DFT results

Compound; Space group; Method; Result
CuZn2MnS4; No. 121; DFT-r2SCAN; "3p orbital population per S atom (occupied states) 5.1; mean energy of the filled sulfur 3p states measured from the Fermi level -3.31 eV"
CrMn2As3; No. 10; DFT-r2SCAN; net magnetic moment μ 1.76 μ_B/atom
RbCdInBr6; No. 149; r2SCAN+rVV10; m_e* 0.62 mₑ
La2CoIn8; No. 123; DFT-r2SCAN; "shear elastic modulus 34.9 GPa; Young's modulus 87.4 GPa; Poisson ratio (ν) 0.25; ρ_calc 7.62 g/cm^3; bulk modulus 59.0 GPa; universal anisotropic index 0.06"
PdAu6In; No. 38; DFT-r2SCAN; "4d orbital population per Pd atom (occupied states) 9.5; mean energy of the filled palladium 4d states measured from the Fermi level -2.43 eV; 5d orbital population per Au atom (occupied states) 9.7; mean energy of the filled gold 5d states measured from the Fermi level -4.46 eV; 5s orbital population per In atom (occupied states) 1.3; mean energy of the filled indium 5s states measured from the Fermi level -6.23 eV"
Pd6CuGa; No. 123; DFT-r2SCAN; "4p orbital population per Ga atom (occupied states) 2.0; mean energy of the filled gallium 4p states measured from the Fermi level -3.88 eV"
Ca2GeN2; P42/mbc; DFT-HSE06; theoretical E_g 0.07 eV
K2SrCd2Se4; C2/m; r2SCAN+rVV10; V/N 29.8 Å³ per atom
Ca2LaTaN4; No. 31; DFT-r2SCAN; "principal EFG component V_zz at the Ca site -2.07 ×10²¹ V/m²; calcium electric field gradient (EFG) asymmetry parameter 0.69; Ca quadrupolar coupling constant C_Q (absolute value) 2.04 MHz; highest zero-field quadrupole resonance frequency of the Ca nuclei 0.415 MHz; principal EFG component V_zz at the La site -5.96 ×10²¹ V/m²; lanthanum electric field gradient (EFG) asymmetry parameter 0.30"
CsCeCdSe3; Cmcm; r2SCAN+rVV10; "principal EFG component V_zz at the Cs site 3.28 ×10²¹ V/m²; cesium electric field gradient (EFG) asymmetry parameter 0.26; Cs quadrupolar coupling constant C_Q (absolute value) 0.272 MHz; highest zero-field quadrupole resonance frequency of the Cs nuclei 0.058 MHz; principal EFG component V_zz at the Cd site -7.55 ×10²¹ V/m²; cadmium electric field gradient (EFG) asymmetry parameter 0.04"
ThPt2B2C; No. 139; DFT-r2SCAN; worst-axis ρ_0λ 12.7 ×10⁻¹⁶ Ω m²
Ti4N; No. 65; DFT-r2SCAN; "plasma frequency ω_p 2.72 eV; rms electron group velocity at E_F 2.87 ×10⁵ m/s; bulk resistivity × electron mean free path 19.8 ×10⁻¹⁶ Ω m²; smallest principal plasma frequency 2.21 eV; largest principal value of ω_p 3.45 eV; best-axis ρλ 12.4 ×10⁻¹⁶ Ω m²"
Y3ScZn; No. 63; DFT-r2SCAN; density of states at the Fermi level 0.96 per eV per atom
K3PaF8; I4/mmm; DFT-HSE06; theoretical E_g 6.75 eV
La6AlSb2; No. 189; r2SCAN+rVV10; V/N 33.4 Å³ per atom
K2Sb4O11; No. 12; r2SCAN shifted to the HSE06 gap; "direct absorption onset at α = 1 μm⁻¹ 4.39 eV; theoretical energy difference ΔE (absorption onset minus band gap) 0.50 eV; direct absorption onset at α = 10 μm⁻¹ 5.12 eV; α_direct at λ = 589 nm 0.00 per μm; theoretical maximum power conversion efficiency of a 0.5 μm thick solar cell from direct absorption 0.0 %"